{"compound": "AlLa2O3N", "space_group": "I4mm, No. 107", "method": "r²SCAN", "⟨ħω_LO⟩ [meV]": 67}